Calculated properties

V3Al (P4/mmm) / WC / N(E) within ~0.2 eV of EF 0.765 states/eV per atom / average Fermi velocity 2.695 10⁵ m/s
ruthenium(III) iodide (#193) / LDA / N(E) within ~0.2 eV of EF 0.960 states/eV per atom